adsorbed SiHCl3 on the Si-terminated (10-12) surface of NbSi2 at a preadsorbed Si coverage of 13.7 atoms nm⁻², surface cell area 1.53 nm²; optB88-vdW//rev-vdW-DF2 (remark: the same calculation in rev-vdW-DF2 missed its lab check on clean surfaces; the layer has a lower arrangement that the search missed); adsorption energy (negative values indicate binding): -0.60 eV
Ti(OiPr)4 adsorbed on bare GaAs(110), molecular adsorption, coverage 0.55 nm⁻²; r2SCAN+rVV10 (remark: this method missed its lab check); E_ads (negative for stable adsorption): -1.92 eV
N2O(ads) on CO-precovered Rh(111) with a CO areal density of 9.9 × 10^14 cm⁻², surface cell area 1.01 nm²; r2SCAN+rVV10//rev-vdW-DF2 (remark: the same calculation in rev-vdW-DF2 missed its lab check on clean surfaces; the slab's lower magnetic state isn't used); adsorption energy (negative values indicate binding): -0.75 eV; change in adsorption energy relative to the clean surface (positive = weaker binding): 0.04 eV
H2O2 adsorbed on bare Cu2O(111), coverage 0.81 per nm², intact; r2SCAN+rVV10 (remark: at best metastable, as a reacted form is lower in r2SCAN+rVV10); E_ads (negative for stable adsorption): -1.21 eV
CH3(ads) on CO-precovered Ru(10-15) with a CO areal density of 8.9 × 10^14 cm⁻², surface cell area 1.35 nm²; r2SCAN+rVV10//rev-vdW-DF2 (remark: the same calculation in rev-vdW-DF2 missed its lab check on clean surfaces; the layer rearranges into a higher form than its reference, and a lower one may exist; the search may have missed a lower arrangement of the layer); adsorption energy (negative values indicate binding): -2.23 eV; change in adsorption energy relative to the clean surface (positive = weaker binding): 0.37 eV
AlEt3 adsorbed on bare bixbyite Y2O3(111), molecular adsorption, coverage 0.52 nm⁻²; HSE06-D3//r2SCAN+rVV10 (remark: not checked against measurements; counts from the monomer, though the vapour can be largely dimers); E_ads (negative for stable adsorption): -3.53 eV
Si2Cl6 adsorbed on Ni/Si-terminated NiSi(111) precovered with 1.9 (EtCp) per nm², 1.54 nm² cell; r2SCAN+rVV10//rev-vdW-DF2 (remark: the same calculation in rev-vdW-DF2 missed its lab check on clean surfaces); adsorption energy (negative values indicate binding): -0.62 eV
Ta(NMe2)5 adsorbed on hydroxylated β-Ga2O3(010), with 5.8 terminal OH and 5.8 bridging OH per nm², molecular adsorption, coverage 0.73 nm⁻²; RPBE-D3//r2SCAN+rVV10 (remark: not checked against measurements); E_ads (negative for stable adsorption): -0.98 eV